Simulation summary

[r2SCAN+D3(BJ)] Zn2PBr, two-dimensional crystal, uniaxial strain of +0.75% parallel to the shortest primitive vector (remark: doubtful): ionization potential = 4.3 eV
[PET-MAD-S 1.6+D3(BJ) (machine-learned potential)] In2AlSb3 (space group P3m1, no. 156) (remark: without LO-TO splitting): maximum zone-center phonon frequency (no LO-TO splitting) = 313 cm⁻¹
[DFT (PBEsol)] Cd4SeTe3 (space group P3m1, no. 156): hole effective mass (harmonic mean over directions) = 0.130 m0
[DFT-LDA] tetragonal BaTiO3 (space group P4mm, no. 99): computed direct band gap = 2.143 eV [observed: smallest direct gap 3.13 eV (tetragonal, single crystal, 298 K, from k^2 extrapolation, optical absorption edge)]